{"formula": "(20-1) PdSn3Y3 surface", "sg": "C2/m, no. 12", "xc": "RPBE", "adsorption energy of H by RPBE [eV]": -0.08, "adsorption energy of S by RPBE [eV]": -1.935, "adsorption energy of H less that of S by RPBE [eV]": 1.85}
{"formula": "(110) AlAu2Hf surface", "sg": "Fm-3m, no. 225", "xc": "RPBE", "adsorption energy of H by RPBE [eV]": -0.19, "adsorption energy of O by RPBE [eV]": -1.66, "adsorption energy of H less that of O by RPBE [eV]": 1.47}
{"formula": "(010) HfNZr3 surface", "sg": "Pmn21, no. 31", "xc": "RPBE", "adsorption energy of H by RPBE [eV]": -0.93}
{"formula": "(01-1) Ga29Mn6 surface", "sg": "P-1, no. 2", "xc": "RPBE", "adsorption energy of H by RPBE [eV]": -0.59, "adsorption energy of OH by RPBE [eV]": -0.46, "adsorption energy of H less that of OH by RPBE [eV]": -0.13}